Na2ThP2 (P-3m1); mBJ; calculated band gap 2.01 eV
Al3NPAs (P3m1); hybrid DFT (HSE06); calculated band gap 0.19 eV
ilmenite-type ZnTiO3, +2.25% [0001] uniaxial strain, lateral dimensions fixed; B3LYP; calculated band gap 4.99 eV [experiment: unstrained ZnTiO3 (R-3): band gap 3.1 eV]
BaSr2Tl3S3Cl3 (Cm), biaxially strained by +2% in the (001) plane; DFT (r2SCAN); calculated band gap 2.93 eV
TaAgZn2 (P4mm), same cell size and shape as TaCuZn2; hybrid DFT (HSE06); calculated band gap 0.00 eV
wurtzite-stannite MgCu2SiS4; sX-LDA; calculated band gap 3.01 eV [experiment: band gap 3.2 eV (orthorhombic)]
CaZnSbH (P3m1); DSH; calculated band gap 1.70 eV
BaAu2SiTe3Se (P1); HSEsol; calculated band gap 1.09 eV
SnPtS2Se2 (P3m1); GW (G₀W₀@r2SCAN); calculated band gap 1.04 eV
MgCdZn2Te4 (P-42m); evGW0@r2SCAN; calculated band gap 2.50 eV
ScGa4N5 (I-4m2); hybrid DFT (HSE06); calculated band gap 3.01 eV
PdTl2F6 (Fm-3m); B1WC; calculated band gap 3.19 eV
TiSi3C4 (Pmm2), biaxially strained by +0.5% in the (001) plane; DFT-PBEsol; calculated band gap 1.26 eV
Cd5MgS4Se2 (P-3m1); HISS; calculated band gap 1.07 eV
LaTiTaO6 (P-31c), biaxially strained by -0.5% in the (0001) plane; DD-PBE0; calculated band gap 5.71 eV
MgBe2ZnS4 (P-42m), biaxially strained by +2% in the (001) plane; hybrid DFT (HSE06); calculated band gap 4.20 eV